Compound, Space group, System, Theory, Remark, "Direct multiphonon hole capture cross-section at 300 K, charge state -3 [cm²]"
cubic O3Y2, Ia-3, "vacancy on the yttrium sublattice (VY), Y sublattice position coordinated by 6 O atoms, mean separation 2.28 Å, total spin magnetization 1 μB (charge state -2), 0 μB (charge state -3)", DD-r2SCAN + one-dimensional multiphonon theory with HSE06 coupling, "one charge is never the lowest (negative U); the host also self-traps holes; from an extrapolated curve; such values missed their lab check badly, and real capture can be far faster", 2.1e-16